DFT results

| Crystal | Symmetry | System | Method | Remark | Result |
|---|---|---|---|---|---|
| gas-phase reaction MoO2(NMe2)2 → MoO2H(NMe2) + MeN=CH2 | - | - | transition-state theory on CCSD(T)//PBE0-D3(BJ) | not checked against measurements | log10 k_uni (s⁻¹) in the high-pressure limit at 200 °C -8.6; log10 k_uni (s⁻¹) in the high-pressure limit at 300 °C -4.8; log10 k_uni (s⁻¹) in the high-pressure limit at 400 °C -2.1 |
| low-density amorphous InGaZnO4 (mass density 5.24 g/cm³) containing an H_i defect | - | 168-atom sample no. 1 | HSE06 (relaxed in HSE06) + transition-state theory with r²SCAN prefactors | a learned potential made the glass; the activation energy is too high, to judge by measurements | lg(D / cm² s⁻¹) at 100 °C, Fermi level at EC, with trapping at charge -1 -20.0; lg(D / cm² s⁻¹) at 200 °C, Fermi level at EC, with trapping at charge -1 -15.9; lg(D / cm² s⁻¹) at 300 °C, Fermi level at EC, with trapping at charge -1 -13.2; lg(D / cm² s⁻¹) at 400 °C, Fermi level at EC, with trapping at charge -1 -11.3 |
| non-crystalline SiO2 with 4.1 surface OH groups per square nanometer | - | (benzene)(1,3-cyclohexadiene)ruthenium adsorbed on a full inhibitor layer of bis(dimethylamino)dimethylsilane (bound by SiMe2(NMe2)2 + H* → SiC4H12N* + C2H7N; 2.1 per nm²), 1.45 nm² cell | HSE06-D3(BJ)//r²SCAN+rVV10 | not checked against measurements; one patch of a glass that a learned potential made; the slab has a lower form | non-dissociative adsorption energy (negative if bound) -0.79 eV |
| alpha-gallium sesquioxide | - | F_O defect, charge +1, no free-carrier scattering, averaged over directions | r²SCAN + T-matrix and Boltzmann transport | this method missed its lab check on dopants that give free carriers; the defect's scattering is probably a little low | critical defect density nc for a 10% loss of lattice thermal conductivity (LTC) at 300 K 3.7e+20 cm^-3 |
| hydroxylated monoclinic HfO2(-111), with 2.3 terminal OH and 2.3 bridging OH per nm² | - | band of the antisymmetric Mo-C stretch of C bonded to Mo and O (mixed with the skeletal bend at Mo bonded to five C and O; skeletal bend at C bonded to Mo and O; the lower in wavenumber of 2 such; one mode per cell) at the reacting site after the step Mo(CO)6 → Mo(CO)5* + CO, 1.3 nm² cell | rev-vdW-DF2 | not checked against measurements; the product may have lower forms | surface-normal component of the infrared intensity per cell 0.7 km/mol |
| gaseous Ni(CO)2(NMe3) | - | name: dicarbonyl(trimethylamine)nickel | r²SCAN-D4//ωB97X-D3(BJ) | not checked against measurements; the double hybrid and the other functionals disagree; more diffuse functions might bind the anion more; the ion is at best metastable; a dipole-bound anion wouldn't show in this basis | EA (adiabatic) 0.21 eV |
| non-crystalline Al2O3 with 7.2 surface OH groups per square nanometer | - | reaction Mo(CO)6 → Mo(CO)5* + CO at a full inhibitor layer of HCOOH (bound by HCOOH + OH* → CHO2* + H2O; 4.5 per nm²), 1.11 nm² cell, gas at 10 Pa | transition-state theory on optB88-vdW//r²SCAN+rVV10 | not checked against measurements; from a constrained structure, not a true saddle; one patch of a glass that a learned potential made; the slab has a lower form; with estimated vibrations | log10(k/s⁻¹) from the adsorbed state at 250 °C -10.9 |
| monoclinic HfO2 (P21/c) alloyed with Al and Ta at 3.12% and 3.12% of the metal sites, respectively | - | stress-free, one quasi-random Hf30AlTaO64 cell | PBEsol | not checked against measurements | relative energy with respect to the ferroelectric Pca2_1 phase -63.4 meV per formula unit |
| adsorbed NHNH on Ir(111) with preadsorbed F at 13.6 atoms/nm² | - | 1.03 nm² cell | RPBE//rev-vdW-DF2 | the same calculation in rev-vdW-DF2 missed its lab check on clean surfaces | binding energy to the surface (negative if bound) -2.23 eV; change in E_ads with respect to the pristine surface (positive = less strongly bound) -0.94 eV |
| amorphous 1:3:6 indium-gallium-zinc oxide | - | Zn atom (neighbours O at 1.93, 1.95, 2.03, 2.27 and 2.37 Å; nearest metal Zn at 2.99 Å; 3.49 Å from the defect) at an O vacancy (charge +1; the missing O was bonded to 1 In, 1 Ga and 2 Zn; nearest metals Ga at 1.8 Å, In at 2.0 Å, Zn at 2.1 Å, Zn at 2.1 Å and Zn at 3.5 Å) | LAK on r²SCAN geometries | a learned potential made the glass; this form is never the stable one in HSE06 | l = 0 component of the spin population in the atom's PAW augmentation sphere 0.003 electrons; np↑ − np↓ within the atomic PAW sphere 0.003 electrons; d spin density integrated over the atom's PAW sphere 0.001 electrons |
| Pca2_1 ZrO2:(La,Ce) with 6.25% La and 3.12% Ce on the cation sublattice and 1.56% charge-compensating V_O on the O sublattice | - | stress-free, one quasi-random Zr29La2CeO63 cell | HSE06 | - | mean static dielectric constant at fixed strain 27.0; static relative permittivity εr along the long axis a at constant strain 22.5; static dielectric constant along b at fixed strain 28.1; ε33^S (static, polar axis c) 30.5 |
| substitutional defect Si_S in an unsupported 2H-MoS2 sheet one monolayer thick | - | - | HSE06 | a lower bound, as the guest's own compounds aren't counted; not checked against measurements | neutral dopant formation energy in Mo-rich conditions with diamond-structure Si as the dopant reference 2.23 eV; neutral dopant formation energy in S-rich conditions with diamond-structure Si as the dopant reference 3.69 eV |
| amorphous 4:2:3 indium-gallium-zinc oxide | - | In atom (neighbours O at 2.06, 2.14, 2.20 and 2.21 Å; nearest metal Ga at 2.97 Å; 1.89 Å from the defect) with the most spin in its sphere at an O vacancy (charge +1; the missing O was bonded to 1 In and 2 Ga; nearest metals Ga at 1.8 Å, In at 1.9 Å, Ga at 2.9 Å, In at 3.0 Å and Zn at 3.3 Å) | HSE06 on r²SCAN geometries | a learned potential made the glass; this form is never the stable one in HSE06 | l = 0 component of the spin population in the atom's PAW augmentation sphere 0.107 electrons; np↑ − np↓ within the atomic PAW sphere 0.075 electrons; d spin density integrated over the atom's PAW sphere 0.008 electrons |
| niobium gallium carbide MAX phase | P63/mmc, no. 194 | r2SCAN structure | PBEsol | - | average Fermi velocity 5.35 ×10⁵ m/s |
| amorphous Si3N4 with 4.3 NH2 and 4.3 NH per nm² | - | reaction NH2* + PhCOOH → C7H5O2* + NH3 (PhCOOH = benzoic acid), 1.16 nm² cell, gas at 10 Pa | transition-state theory on optB88-vdW//r²SCAN+rVV10 | r2SCAN+rVV10 missed its lab check on sticking probabilities; its edge-sharing tetrahedra may be unusually reactive; one patch of a glass that a learned potential made; the slab has a lower form | Arrhenius activation energy of the reaction from the adsorbed state at 250 °C 0.92 eV; log10(k/s⁻¹) from the adsorbed state at 250 °C 4.0; log10 kr (reverse reaction, kr in s⁻¹) at 250 °C 4.4; log10 of the reaction probability at 250 °C -2.6 |
| Ru(0001) with a quarter monolayer of atomic oxygen adsorbed at hcp hollows in a (2×2) arrangement | - | intact adsorbed SiH3(NMe2), coverage 0.99 per nm² | r²SCAN on r²SCAN+rVV10 geometries | at best metastable, as a reacted form is lower | adsorbate-modified work function 4.29 eV |
| Mo(110)-(2×1) with 0.5 ML of O in threefold hollow sites | - | Mo atom (in Cl3MoO; bonded to O and 3 Cl, and to 2 O of the surface) of reacted MoOCl4 (split into Cl3MoO (on Mo and O) and Cl (on Mo)), coverage 0.89 per nm² | r²SCAN ΔSCF on r²SCAN+rVV10 geometries | not checked against measurements; other products may be lower; less sure for a transition metal in a compound | Mo 3d5/2 core-electron binding energy shift (ΔCEBE) relative to Mo attached to O and 4 Cl in an isolated MoOCl4 molecule, after adding the adsorbate-free slab's work function -5.54 eV; initial-state part of the Mo 3d5/2 shift (relative to Mo bonded to O and 4 Cl in gaseous MoOCl4, after adding the adsorbate-free surface's work function) -2.32 eV; final-state (screening) part of the Mo 3d5/2 shift (relative to Mo bonded to O and 4 Cl in gaseous MoOCl4, after adding the adsorbate-free surface's work function) -3.22 eV |
| cobalt monosilicide | P213, no. 198 | random substitution of cobalt by silicon, 12.0 per 100 lattice sites, or 24% of the Co sites | PBEsol | the lattice partly rebuilt itself on relaxing; a cell changed shape, which a film might not allow; not fully relaxed | root mean square deviation (RMSD) of atomic positions from the lattice sites 0.73 angstrom; largest principal strain against the perfect crystal at equal volume (in any cell, uncertain by up to 2 points) 8.7 % |
| the gas-phase dissociative ionization e⁻ + Al(CF3)Cl2 → AlCl2 + CF3⁺ + 2 e⁻ | - | - | PBE0-D3(BJ)//ωB97X-D3(BJ) | not checked against measurements | thermodynamic energy threshold E_thr at 0 K 12.12 eV |
| amorphous oxide of Ga and Zn in the atomic ratio 1:5 | - | O atom (bonded to 1 Ga and 2 Zn; 3.59 Å from the defect) at interstitial H (charge -1; as a hydroxyl; nearest metals Ga at 2.4 Å, Zn at 2.5 Å, Zn at 2.5 Å, Zn at 2.6 Å and Zn at 3.0 Å) | r2SCAN | such values missed their lab check; a learned potential made the glass; it may ionize in a larger cell; metals trap two of the electrons, and in HSE06 such forms are almost never as stable as charge +1; includes a lasting rearrangement of the glass | nuclear quadrupole coupling constant C_Q of ¹⁷O 3.15 MHz; ηQ 0.84 |
| moly disilicide | - | step edge parallel to [1-11] between (110) terraces, C11b structure, unreconstructed, one layer high, from the vicinal (3 2 -1) surface with terraces 9.8 Å wide, second lowest-energy edge termination in PBEsol at midway chemical potentials, whose least coordinated atom is Si with 5 neighbours, with 1 more Si atom per period than the crystal and its terraces would have | RPBE on rescaled PBEsol geometries | such dipoles came out smaller than the few measured ones | electric dipole moment of one repeat length of step (positive for work function change ΔΦ < 0) -0.658 D |
| hcp calcium metal | P63/mmc, no. 194 | averaged over orientations, single crystal with fully diffuse surfaces | RPBE + a Boltzmann size-effect model | - | ρ_film (5 nm, 295 K) 25.8 uOhm cm; ρ_film (10 nm, 295 K) 17.7 uOhm cm; ρ_film (20 nm, 295 K) 13.0 uOhm cm; ρ_film (50 nm, 295 K) 9.91 uOhm cm |
| Li2CdSn | Fm-3m, no. 225 | r2SCAN structure | PBEsol | the lattice has imaginary phonons at 295 K in one or more functionals | average Fermi velocity 10.5 ×10⁵ m/s |
| brookite (TiO2)_8 containing 4 substitutional Ge at Ti positions | - | one quasi-random cell, stress-free | LDA | the same calculation in r2SCAN+rVV10 missed its lab check; these methods wrongly put other TiO2 phases below rutile; the brookite cell's phonons weren't tested | ΔE vs. rutile 47.4 meV per formula unit |
| pyridine adsorbed on TiN(111), with a full layer of O in the places of the next N, and H on one O in three | - | coverage 1.08 per nm², intact | RPA@PBEsol//r²SCAN+rVV10 | not checked against measurements; an idealized termination | ΔE_ads (negative means binding) -0.70 eV |
| the reaction cyclo[CH2CH2CH2CHCH]* → cyclo[CH2CH2CHCHCH]* + H* on Si-terminated C54-TiSi2(111) | - | - | rev-vdW-DF2 | not checked against measurements | reaction energy for separately adsorbed reactants and products 0.39 eV |
| amorphous 1:1:4 indium-gallium-zinc oxide | - | O atom (bonded to 1 Ga and 2 Zn; to 1 In, 1 Ga and 1 Zn without the defect; 3.57 Å from the defect) at interstitial H (charge +1; as a hydroxyl; nearest metals In at 2.5 Å, Zn at 2.5 Å, Zn at 2.5 Å, Zn at 2.7 Å and In at 2.8 Å) | r2SCAN | such values missed their lab check; a learned potential made the glass; includes a lasting rearrangement of the glass | nuclear quadrupole coupling constant C_Q of ¹⁷O 3.98 MHz; ηQ 0.59 |
| a Wulff-shaped particle of tetragonal (P42/nmc) Hf0.5Zr0.5O2 | - | bare, from bulk and surface energies alone | one-shot HSE06 on r²SCAN+rVV10 orbitals and geometries | the same calculation in r2SCAN+rVV10 missed its lab check; rough under about 2 nm | equivalent sphere diameter below which it is more stable than the monoclinic (P21/c) phase (at that phase's density) 0.82 nm |
| reaction Si2H6* → SiH3SiH2* + H* on Ni/Si-terminated NiSi(111) precovered with 1.9 acac per nm² | - | 1.54 nm² cell, acac: acetylacetonate | rev-vdW-DF2 | this method missed its lab check on clean surfaces' barriers; getting through the layer probably has a higher barrier; no saddle, as the path falls straight to the products | Ea along the proposed path (from the adsorbed reactant) 0.09 eV; ΔE from the separately adsorbed products to the top of the proposed path 1.09 eV; maximum energy along the proposed reaction path, relative to the gas-phase reactant -0.37 eV |
| a 4-atom Cu cluster on monolayer WSe2 | - | lowest form found, unreacted with the surface | PBEsol | the same calculation in r2SCAN+rVV10 missed its lab check | energy released per atom when isolated adatoms aggregate into the cluster (positive if exothermic) 0.87 eV; dissociation energy for loss of one atom as an isolated adatom 1.36 eV; per-atom energy with the bulk metal as zero 1.83 eV; per-atom atomisation energy of the adsorbed cluster into gas-phase atoms, leaving the clean slab 2.25 eV; energy cost of dividing into two surface-bound clusters with 2 and 2 atoms 1.35 eV |
| wurtzite gallium mononitride | P63mc, no. 186 | Al_i defect, charge +3, no free-carrier scattering, averaged over directions | HSE06 (partly with r²SCAN force constants) + T-matrix and Boltzmann transport | the same calculation in r2SCAN missed its lab check on dopants that give free carriers; the defect's scattering is probably a little low; rough, as it's largely extrapolated to long waves | kL (300 K, defect conc. 1e21 cm⁻³) 27.7 W/m-K |
| migration of the N atom deeper into W at its (110) surface | - | the most weakly bound atom of an adsorbed layer of 5.3 N atoms/nm² (3 per cell), with the others left on the surface, from its most stable site on the surface to that up to 2.15 Å deep | BEEF-vdW + harmonic transition-state theory on rescaled rev-vdW-DF2 geometries and vibrations | not checked against measurements | log₁₀[k(200 °C)/s⁻¹] -17.5; log₁₀[k(300 °C)/s⁻¹] -12.3; log₁₀[k(400 °C)/s⁻¹] -8.6 |